Formula	Space group	Case	Theory	Result
NbZnNO	P4/nmm	-	PBEsol+DMFT	largest paramagnetic-state d-shell local moment at long times 0.053 Bohr magnetons; maximum instantaneous local moment of a d shell 1.482 Bohr magnetons; ratio of the quasiparticle effective mass to the band mass 1.073
orthorhombic MoO3Sr	-	uniaxial strain ∥ [001]: -0.75%	PBEsol+DMFT	largest paramagnetic-state d-shell local moment at long times 0.439 Bohr magnetons; maximum instantaneous local moment of a d shell 1.749 Bohr magnetons; ratio of the quasiparticle effective mass to the band mass 1.463
CoMn2Ni	No. 65	-	PBEsol+DMFT	largest paramagnetic-state d-shell local moment at long times 1.525 Bohr magnetons; maximum instantaneous local moment of a d shell 2.481 Bohr magnetons; ratio of the quasiparticle effective mass to the band mass 2.723
Ni4SbSn3	No. 25	-	PBEsol+DMFT	largest paramagnetic-state d-shell local moment at long times 0.052 Bohr magnetons; maximum instantaneous local moment of a d shell 0.970 Bohr magnetons; ratio of the quasiparticle effective mass to the band mass 1.222
Mg4NiSTe4	No. 82	-	PBEsol+DMFT	largest paramagnetic-state d-shell local moment at long times 0.763 Bohr magnetons; maximum instantaneous local moment of a d shell 1.089 Bohr magnetons; ratio of the quasiparticle effective mass to the band mass 1.644
D03 Ni3Sn	-	-	PBEsol+DMFT	largest paramagnetic-state d-shell local moment at long times 0.162 Bohr magnetons; maximum instantaneous local moment of a d shell 1.000 Bohr magnetons; ratio of the quasiparticle effective mass to the band mass 1.545
F6NiTa	No. 123	P4/mmm-ordered, unlike-pair fraction 67%	PBEsol+DMFT	largest paramagnetic-state d-shell local moment at long times 1.950 Bohr magnetons; maximum instantaneous local moment of a d shell 1.964 Bohr magnetons
Fe5Pt6Mn	Cmmm	-	PBEsol+DMFT	largest paramagnetic-state d-shell local moment at long times 3.870 Bohr magnetons; maximum instantaneous local moment of a d shell 3.987 Bohr magnetons